First-principles data

| crystal | space group | lab value | theory | E_form [eV atom⁻¹] |
|---|---|---|---|---|
| Bi2O32Sn23Sr7 | P1, #1 | - | r2SCAN | -1.72 |
| Ca4PdSe3 | R-3m | - | r2SCAN+rVV10 | -1.82 |
| As10Ga13Rb3 | Pm-3, #200 | - | r2SCAN+rVV10 | -0.38 |
| AsSeSi | C2, #5 | - | r2SCAN+rVV10 | -0.30 |
| La2O9W2 | Pbcn, #60 | La2O9W2 (P-1): formation enthalpy = -3707 kJ/mol | r2SCAN | -2.93 |
| BaLaO8Y4 | Pmc2_1, #26 | - | r2SCAN | -3.56 |
| BaO3Ti | Amm2, #38 | BaO3Ti (P4mm): formation enthalpy = -1659.8 kJ/mol, or -3.4405 eV/atom (298 K) | r2SCAN | -3.41 |
| CoSb2Ti5 | I4/mcm, #140 | - | r2SCAN | -0.47 |
| Ca4KNi4P12Ru8 | Cmmm, #65 | - | r2SCAN | -0.86 |
| Al2As4GeMg | Pmn2_1, #31 | - | r2SCAN+rVV10 | -0.47 |
| Lu4Co7Ga | P-3m1 | - | r2SCAN | -0.27 |
| Cu3LaS3 | Pnma, #62 | - | HSE06+D3 | -1.10 |
| CdH2O6V2 | Pnma, #62 | - | r2SCAN+U | -1.89 |
| Ga14In13P27Sn2 | Pm, #6 | - | r2SCANh | -0.40 |
| AlInLa2O6 | P2_1/c, #14 | - | HSE06 | -2.98 |
| Ag6As6HgMgO24Sr4 | P-1, #2 | - | r2SCANh | -1.63 |
| In3Rh2Sb | I-4m2, #119 | - | r2SCAN | -0.42 |
| Al2N3Sc | Immm, #71 | - | r2SCAN | -1.58 |
| SiTc2W7 | P4/mmm, #123 | - | r2SCAN | -0.11 |
| AsIr2S2Sb | P2_1, #4 | - | r2SCAN+rVV10 | -0.63 |
| N19Ta20 | R-3m, #166 | - | r2SCAN | -1.29 |
| MnFeOs3 | Cmcm | - | r2SCAN | 0.05 |
| Ba7Rh2Bi | Cmc21 | - | r2SCAN+rVV10 | -0.40 |
| Sc3Zr6Hg4B16 | C2/m | - | r2SCAN | -0.87 |